cerium orthovanadate (#152)
functional: DFT-r2SCAN
net spin moment: 0.2 μ_B/atom